Calculated properties

With PBEsol ΔSCF on r²SCAN+rVV10 geometries, we obtain for a C atom (in C5H13AlO; bonded to H, O and 2 C) of reacted AlMe2(OiPr) (turned into C5H13AlFO (with F from the slab, on Si)) on (2×1)-reconstructed Si(100) surface with each dimer atom capped by one F (surface coverage 0.85 nm⁻²) (remark: not checked against measurements; other products may be lower; less sure, as electrons probably drifted into a level that the hole pulls down) a C 1s core-level shift with respect to C bound to H, O and 2 C in gas-phase dimethylaluminum isopropoxide of 0.81 eV.
With rev-vdW-DF2//r²SCAN+rVV10, we obtain for the reaction Hf(NEtMe)4 → Hf(NEtMe)3* + NEtMe* (Hf(NEtMe)4 = tetrakis(ethylmethylamido)hafnium) on Ru(0001), with a quarter layer of O in hcp hollows (2×2) (1.01 nm² cell) (remark: r2SCAN+rVV10 missed its lab check on barriers; crowded by its periodic images) an E<sub>a</sub> from the adsorbed state of 0.14 eV and an apparent activation energy relative to the separated reactants of -2.38 eV.
Calculations on CH<sub>2</sub>CNCH(ads) → CHCNCH(ads) + H(ads) on the Ir(111) surface with optB88-vdW//rev-vdW-DF2 (remark: the same calculation in rev-vdW-DF2 missed its lab check) yield a forward activation barrier from the adsorbed reactant of 0.50 eV.
With LAK on r²SCAN geometries, we obtain for a Zn atom (bonded to 4 O; 2.28 Å from the defect) at an O vacancy holding two H (charge +2; as one H on metal and a hydroxyl; the missing O was bonded to 1 In and 3 Zn; nearest metals Zn at 1.8 Å, In at 2.0 Å, Zn at 2.4 Å, Zn at 2.4 Å and In at 3.6 Å) in amorphous mixed oxide of indium, gallium and zinc in the atomic proportions 5:1:6 (remark: such values missed their lab check; a learned potential made the glass; includes a lasting rearrangement of the glass) an electric quadrupole interaction constant C_Q(⁶⁷Zn) of 26.2 MHz.
With r²SCAN+rVV10, we obtain for HCl/(2×2)-O/Pt(111) with a quarter monolayer of fcc-site O (coverage 0.94 per nm², reacted: split into Cl (on Pt) and H (on O), 1 Cl-H bond opened) (remark: not checked against measurements; other products may be lower) an adsorption energy of the reacted state relative to the gas-phase molecule (negative if exothermic) of -1.02 eV.
With PBEsol ΔSCF on HSE06 geometries, we obtain for a C atom (bonded to 3 Si at 1.79 to 1.80 Å; 2.0 Å from the defect's centre; 5.9 Å into the 4H-SiC from the interface at the C face (000-1) of 4H-SiC) at a Si vacancy (charge -2; spin moment 2 μB; 3.9 Å into the 4H-SiC from the interface at the C face (000-1) of 4H-SiC) in a stack of 4H-SiC/SiO<sub>2</sub> heterostructure formed on the polar faces (model no. 4) (remark: atoms' shifts narrowly missed their lab check; one small model of the interface; the mean of any spin-split line) a ΔBE (C 1s, same atom, with defect minus without) of -2.38 eV.
With PBE0-D3(BJ)//ωB97X-D3(BJ), we obtain for the gas-phase EI fragmentation HfO(OH) + e⁻ → [Hf(OH)]⁺ + O + 2e⁻ (remark: not checked against measurements) a thermodynamic energy threshold E<sub>thr</sub> at 0 K of 13.82 eV.
With r2SCAN, we obtain for an O atom (bonded to 1 In, 1 Ga and 2 Zn at 1.97 to 2.23 Å) in amorphous mixed oxide of indium, gallium and zinc in the atomic proportions 4:2:3 (melt-quench model no. 5, without defects) (remark: such values missed their lab check; a learned potential made the glass; the sign means little, as η is near 1) a ¹⁷O QCC (C_Q) of 1.31 MHz and an EFG tensor asymmetry of 0.91.